ordered CuTa1.5Nb0.5Sb3 (Fmm2) / WC (remark: doubtful: it includes the strain energy of another functional's geometry) / ΔE_mix vs. P-4m2 CuNb2Sb3 and P-4m2 CuTa2Sb3: -0.723 meV/atom